DFT results

amorphous InGaZnO4 with a surface OH density of 6.9 nm⁻², band of the O-H stretch of hydrogen-bonded OH bonded to two Zn (one mode per cell) at the reacting site after the step O-HfCl3* + H2O → O-HfCl2(OH)* + HCl (earlier: HfCl4 binds at O-H and loses Cl as HCl), 1.2 nm² cell by rev-vdW-DF2 (remark: one small patch, and a learned potential made the glass; other bonds also changed, which the equation doesn't show; the product may have lower forms) → mean length of the stretching bonds 0.990 Å